At the HSE06 on r²SCAN geometries level, an H atom (neighbours Ga at 1.58 Å (which has 3 O); nearest O at 2.69 and 2.90 Å) at an O vacancy holding one H (charge 0; as H on metal; the missing O was bonded to 1 In and 2 Ga; nearest metals Ga at 1.7 Å, In at 2.1 Å, Ga at 2.4 Å, In at 3.0 Å and Ga at 3.6 Å) in amorphous indium gallium oxide with an atomic In:Ga ratio of 1:2 (remark: a learned potential made the glass; it may ionize in a larger cell; this form is never the stable one in HSE06) shows a s-projected atomic spin population (PAW sphere) of 0.016 electrons.
According to HSE06 on r²SCAN geometries, an In atom (neighbours O at 2.14, 2.14, 2.20, 2.22 and 2.31 Å; nearest metal Zn at 3.06 Å; 2.12 Å from the defect) at an O vacancy with one H 4.3 Å away (charge 0; as H on metal; the missing O was bonded to 3 Ga; the metals nearest to the vacant site are Ga at 1.7 Å, Zn at 2.0 Å, In at 2.1 Å, Ga at 3.1 Å and Zn at 3.4 Å) in a-In–Ga–Zn–O with cation ratio In:Ga:Zn = 1:4:1 (remark: a learned potential made the glass; this form is never the stable one in HSE06) has a s-projected atomic spin population (PAW sphere) of 0.035 electrons, a np↑ − np↓ within the atomic PAW sphere of 0.032 electrons and an on-site d spin population (PAW sphere) of 0.011 electrons.
At the HSE06 on r²SCAN geometries level, an In atom (neighbours O at 2.11, 2.15, 2.18, 2.26, 2.27 and 2.51 Å; nearest metal In at 3.16 Å; 5.72 Å from the defect) at an O vacancy holding one H (charge 0; as H on metal; the missing O was bonded to 1 Ga and 2 Zn; nearest metals Zn at 1.8 Å, Ga at 1.9 Å, Zn at 2.0 Å, Zn at 2.7 Å and Zn at 3.3 Å) in am-InGaZnO4 (remark: a learned potential made the glass; it may ionize in a larger cell; this form is never the stable one in HSE06) shows a s-projected atomic spin population (PAW sphere) of 0.001 electrons, a np↑ − np↓ within the atomic PAW sphere of 0.000 electrons and an on-site d spin population (PAW sphere) of 0.000 electrons.
According to LAK on r²SCAN geometries, an O atom (neighbours In at 2.09 Å (which has 4 O), In at 2.15 Å (5 O), In at 2.20 Å (4 O); 2.6 Å from the defect) at an O vacancy with one H 2.6 Å away (charge 0; as H on metal; the missing O was bonded to 3 In and 1 Zn; the metals nearest to the vacant site are In at 1.8 Å, Zn at 1.9 Å, In at 2.2 Å, In at 2.7 Å and In at 3.4 Å) in amorphous indium zinc oxide with an atomic In:Zn ratio of 2:1 (remark: a learned potential made the glass; the structure isn't a minimum in HSE06; it may ionize in a larger cell; this form is never the stable one in HSE06) has a s-projected atomic spin population (PAW sphere) of 0.004 electrons and a np↑ − np↓ within the atomic PAW sphere of 0.051 electrons.
At the HSE06 on r²SCAN geometries level, a Ga atom (neighbours O at 1.81, 1.83, 1.90 and 1.99 Å; nearest metal Zn at 2.73 Å; 4.68 Å from the defect) at an O vacancy (charge +1; the missing O was bonded to 2 Ga and 1 Zn; nearest metals Ga at 1.8 Å, Zn at 1.9 Å, Ga at 2.2 Å, Ga at 2.7 Å and Zn at 3.3 Å) in amorphous gallium zinc oxide with an atomic Ga:Zn ratio of 2:1 (remark: a learned potential made the glass; this form is never the stable one in HSE06) shows a s-projected atomic spin population (PAW sphere) of 0.003 electrons, a np↑ − np↓ within the atomic PAW sphere of 0.003 electrons and an on-site d spin population (PAW sphere) of 0.001 electrons.
At the HSE06 on r²SCAN geometries level, a Zn atom (neighbours O at 1.90, 1.91 and 1.94 Å; nearest metal In at 2.97 Å; 1.89 Å from the defect) at an O vacancy with one H 2.0 Å away (charge 0; as H on metal; the missing O was bonded to 2 In and 2 Zn; the metals nearest to the vacant site are Zn at 1.9 Å, In at 2.0 Å, In at 2.2 Å, Zn at 3.0 Å and Zn at 3.3 Å) in amorphous In-Zn oxide (In:Zn = 1:2) (remark: a learned potential made the glass; it may ionize in a larger cell; this form is never the stable one in HSE06) shows a s-projected atomic spin population (PAW sphere) of 0.016 electrons, a np↑ − np↓ within the atomic PAW sphere of 0.025 electrons and an on-site d spin population (PAW sphere) of 0.011 electrons.
At the r²SCAN level, an O atom (neighbours Ga at 1.86 Å (which has 3 O), Zn at 1.96 Å (4 O), Zn at 2.09 Å (5 O), Zn at 2.10 Å (4 O); 3.26 Å from the defect) at an O vacancy with one H 3.4 Å away (charge 0; as H on metal; the missing O was bonded to 2 Ga and 1 Zn; the metals nearest to the vacant site are Ga at 1.3 Å, Ga at 2.0 Å, Zn at 2.6 Å, Zn at 3.1 Å and Zn at 3.4 Å) in a-In–Ga–Zn–O with cation ratio In:Ga:Zn = 1:1:2 (remark: a learned potential made the glass; this form is never the stable one in HSE06) shows a s-projected atomic spin population (PAW sphere) of 0.003 electrons and a np↑ − np↓ within the atomic PAW sphere of 0.059 electrons.
According to LAK on r²SCAN geometries, an In atom (neighbours O at 2.16, 2.17, 2.18, 2.20, 2.22 and 2.28 Å; nearest metal Ga at 3.24 Å; 5.4 Å from the defect) at an O vacancy holding one H (charge 0; as H on metal; the missing O was bonded to 2 In and 2 Ga; nearest metals Ga at 2.0 Å, Ga at 2.0 Å, In at 2.5 Å, In at 2.5 Å and In at 3.5 Å) in a-In–Ga–Zn–O with cation ratio In:Ga:Zn = 2:3:1 (remark: a learned potential made the glass; this form is never the stable one in HSE06) has a s-projected atomic spin population (PAW sphere) of 0.003 electrons, a np↑ − np↓ within the atomic PAW sphere of 0.003 electrons and an on-site d spin population (PAW sphere) of 0.001 electrons.